DFT results

r2SCAN+rVV10 predicts that Ba4SbS2 (No. 63) has a 3p orbital population per S atom (occupied states) of 5.5 and an E_F-referenced center of mass of the occupied S 3p partial DOS of -3.60 eV.